Within HSE06-D3(BJ)//r²SCAN+rVV10, a neutral N atom on Ge's site in adsorbate-free Ge(001)-(2×1) strained biaxially by −3.0% in the surface plane (1.20 nm² supercell) (remark: r2SCAN+rVV10 missed its lab check; includes a rearrangement of the surface; its electronic state is in doubt; may include the trapping of the dopant's carrier) is found to have a ΔE(9→2), negative when favorable of -1.06 eV and a segregation energy from the ninth to the third atomic layer (under a dimer row), negative if favourable of -1.34 eV.